{"compound": "Al12Mo2TiTa", "space_group": "I4/mmm", "system": "neutral tantalum-on-molybdenum antisite defect (Ta_Mo), 32-atom cell", "method": "r2SCAN", "mean radial displacement of the defect's first coordination shell (positive outward) [angstrom]": 0.008, "maximum atomic displacement in the host lattice [angstrom]": 0.018}
{"compound": "TiS3", "space_group": "Cmcm", "system": "sheet, 1 layer", "method": "HSE06+D3", "cleaving energy [J/m²]": 0.27}
{"compound": "Ni3Ru3Mo2", "space_group": "P-6m2", "system": "substitutional silver impurity at the ruthenium site (Ag_Ru), 1 in 9", "method": "MS0", "electronic density of states near the Fermi level (within about 0.4 eV) [states/eV per atom]": 0.793}
{"compound": "chalcopyrite ZnSiAs2", "system": "substitutional germanium impurity at the silicon site (Ge_Si), 1 in 8", "method": "GW (G₀W₀@HSE06)", "calculated maximum bandgap in the neighbourhood of the Fermi energy [eV]": 1.481, "calculated E_LUMO − E_HOMO [eV]": 1.481, "experiment": "undoped ZnSiAs2 (chalcopyrite, I-42d): band gap = 1.7 eV (300 K, direct)"}
{"compound": "AlScLa2O6", "space_group": "R-3", "method": "r2SCAN", "remark": "doubtful", "me* [m0]": 2.66}
{"compound": "Fe5Co6Ga", "space_group": "Immm", "system": "neutral Fe-on-Co antisite (next to 6 Co, 6 Fe and 2 Ga), 24-atom cell, from the pure elements", "method": "PBEsol", "formation energy [eV]": 0.03}
{"compound": "(110)-oriented Rh7V3 surface", "space_group": "C2/m", "system": "14.5 Å film", "method": "r²SCAN+rVV10", "electronic density of states near the Fermi level (within about 0.2 eV) [states/eV per atom]": 0.882}
{"compound": "Al4AuSc5", "space_group": "P4/mmm", "system": "neutral missing scandium atom (v_Sc) (site 3 of 3), 40-atom cell", "method": "PBEsol", "electronic density of states near the Fermi level (within about 0.4 eV) [states/eV per atom]": 0.590}